| Compound | Symmetry | System | Method | Remark | Result |
|---|---|---|---|---|---|
| KZnP | - | (11-20)-oriented film, about 10 Å thick (on the ordered crystal's own axes), with Rb for the outermost K | HISS | - | electron affinity 1.9 eV |
| Y$_3$ZnGa$_2$ | - | (110)-oriented film, about 10 Å thick, with In for the outermost Ga | hybrid DFT (HSE06) | doubtful: this k-mesh is coarse for a metal | work function 3.7 eV |
| Hf3Ti2C2N3 | Imm2 | neutral C vacancy (next to 2 Hf and 4 Ti), 50-atom cell | DFT (r2SCAN) | - | mean outward shift of the defect site's first shell of neighbours 0.114 Å; largest shift of a host atom 0.171 Å |
| FeCo$_4$Pt | P6/mmm | (10-10) slab, 3.5 Å film | DFT (PBEsol) | - | mean distance to the nearest neighbour 2.248 Å; distance between the film's outermost nuclei 2.116 Å; shortest distance between two atoms 2.116 Å |
| Zr4PtCu | P4/mmm | (110) surface, 7.0 Å film | r2SCAN+SOC | - | density of states within about 0.2 eV of the Fermi level 1.209 states/eV per atom |
| CaZn$_3$Al | I4mm | (100) slab, 6.2 Å film | hybrid DFT (HSE06) | - | calculated band gap 0.0 eV |
| Ba$_3$RuFe$_2$O$_9$ | P-3m1 | - | DFT (r2SCAN) | - | density of states within about 0.4 eV of the Fermi level 0.197 states/eV per atom; spin polarisation near the Fermi level 39.28 %; largest spin moment on one atom 3.686 μB |
| Bi$_3$Sb$_3$Se$_2$Te$_7$ | P1 | neutral bismuth vacancy (next to 1 Se and 5 Te), 30-atom cell, from the pure elements | r2SCAN+D3(BJ) | - | defect formation energy 2.0 eV |
| Ta$_2$VSi$_2$ | P4/mbm | - | N12 | - | volume 15 Å³ per atom |
| CsScS$_2$ | P6$_3$/mmc | - | DFT (r2SCAN) | - | calculated widest gap near the Fermi level 2.059 eV; calculated gap between filled and empty levels 2.059 eV |
| InAl$_3$Sb$_4$ | R3m | (11-20) slab, 11.1 Å film | DFT (PBEsol) | - | electron affinity 4.3 eV |
| InAlBP3 | Pmn21 | (100) surface, 11.1 Å film | HISS | - | calculated band gap 2.0 eV |
| Nb$_2$Mo$_2$CN$_3$ | P2/m | oxygen atom occupying a nitrogen lattice site (site 2 of 3), 1 in 12 | DFT (r2SCAN) | - | substitution energy -0.8 eV |
| V$_2$CdCl$_6$ | C2/m | - | r2SCAN+rVV10 | not the ground state | largest spin moment on one atom 2.619 μB |
| PtNi2 | C2/m | - | hybrid DFT (HSE06) | - | density of states within about 0.2 eV of the Fermi level 0.360 states/eV per atom; spin polarisation near the Fermi level -48.98 %; largest spin moment on one atom 1.230 μB |
| IrB | P4/nmm | (100) slab, 12.8 Å film | DFT (PBEsol) | - | density of states within about 0.2 eV of the Fermi level 0.412 states/eV per atom |
| CoC4N6 | Pnnm | Fe substituting for Co, 1 in 4 | hybrid DFT (HSE06) | doubtful: it includes the strain energy of another functional's geometry | substitution energy 0.5 eV |
| ZrSnS$_2$Se$_2$ | C2/m | platinum atom occupying a tin lattice site, 1 in 6 | r2SCAN+D3(BJ)-ATM | - | substitution energy 0.2 eV |
| NaBaHfNbO6 | F-43m | Ta substituting for Nb, 1 in 4 | HSE06@PBE | - | calculated widest gap near the Fermi level 4.381 eV; calculated gap between filled and empty levels 4.381 eV |
| BaZrWN$_4$ | P2$_1$/m | neutral nitrogen vacancy (site 2 of 3), 28-atom cell, from the pure elements | DFT (PBEsol) | - | defect formation energy 3.4 eV |
| CsPdCl3 | Ibam | (110) surface, 8.3 Å film | HSE12+SOC | - | calculated band gap 3.5 eV |
| Na2TiTeO6 | R-3 | neutral Te-on-Ti antisite, 40-atom cell, from the pure elements | PET-OMat-S (machine-learned potential) | - | defect formation energy 7.1 eV |
| Zr$_2$Ta$_2$MoC$_5$ | C2/m | phosphorus atom occupying a carbon lattice site (next to 6 Ta), 1 in 15 | r2SCAN+SOC | - | density of states within about 0.4 eV of the Fermi level 0.251 states/eV per atom |
| TaW$_2$SnS$_8$ | Cm | 2D sheet, 2 layers | r2SCAN+SOC | - | density of states within about 0.2 eV of the Fermi level 0.274 states/eV per atom |
| Ti2Mn2Co2SnGe | P-4m2 | - | MACE-MPA-0 (machine-learned potential) | - | volume 13 Å³ per atom |
| HfAgAu$_7$ | Fmm2 | - | DFT (r2SCAN) | - | volume 18 Å³ per atom |
| hexagonal WC | P-6m2 | titanium atom occupying a tungsten lattice site, 1 in 18 | hybrid DFT (HSE06) | - | substitution energy 0.4 eV |
| HfAuAl | P-6m2 | neutral aluminum-on-gold antisite, 36-atom cell | DFT (r2SCAN) | - | mean outward shift of the defect site's first shell of neighbours 0.029 Å; largest shift of a host atom 0.172 Å |
| Sr$_4$Mg$_4$Ga$_3$Sn | Pm | - | SCAN+rVV10 | - | density of states within about 0.4 eV of the Fermi level 0.575 states/eV per atom |
| KTlCdSiS$_4$ | I222 | - | hybrid DFT (HSE06) | doubtful | mean electron mass 0.88 electron masses |
| LaTlSeTe | R3m | (11-20) surface, 8.9 Å film | hybrid DFT (HSE06) | - | surface energy 0.5 J/m² |
| Ca$_5$Au$_2$Sn | Fmmm | platinum atom occupying a gold lattice site, 1 in 8 | TM | - | density of states within about 0.4 eV of the Fermi level 0.636 states/eV per atom |